Computed values

Au1 Ba1 Mg11 [C2/m]; r²SCAN; volumetric mass density 3.18 g cm⁻³; energy above the convex hull of competing phases 31 meV per atom; atomization energy per atom 2.02 eV atom⁻¹; D(EF) 0.45 per eV per atom
Dy2Hg3 [P21/m]; r²SCAN; volumetric mass density 12.57 g cm⁻³; energy above the convex hull of competing phases 52 meV per atom; D(EF) 0.41 per eV per atom
Al3 Fe7 [R-3m]; r2SCAN+rVV10; volumetric mass density 6.47 g cm⁻³; energy above the convex hull of competing phases 72 meV per atom; atomization energy per atom 4.70 eV atom⁻¹; D(EF) 0.97 per eV per atom
cubic BaSnO3 [Pm-3m]; r²SCAN; volumetric mass density 7.16 g cm⁻³; energy above the convex hull of competing phases -36 meV per atom; atomization energy per atom 5.23 eV atom⁻¹ [experimental value: density = 7.24 g/cm³]
Pt7 Sb2 Y1 [I4/mmm]; r²SCAN; volumetric mass density 15.24 g cm⁻³; energy above the convex hull of competing phases 12 meV per atom; atomization energy per atom 5.53 eV atom⁻¹; D(EF) 0.27 per eV per atom
Mn1 Pd6 Sb1 [P4/mmm]; r²SCAN; volumetric mass density 10.87 g cm⁻³; energy above the convex hull of competing phases 8 meV per atom; atomization energy per atom 4.18 eV atom⁻¹; D(EF) 0.50 per eV per atom
Pd5TlAs [P4/mmm]; r²SCAN; volumetric mass density 11.66 g cm⁻³; energy above the convex hull of competing phases -56 meV per atom; atomization energy per atom 4.01 eV atom⁻¹; D(EF) 0.15 per eV per atom
Ga2 Te2 Y7 [Imm2]; r2SCAN+rVV10; volumetric mass density 5.55 g cm⁻³; energy above the convex hull of competing phases 2 meV per atom; atomization energy per atom 4.68 eV atom⁻¹; D(EF) 0.46 per eV per atom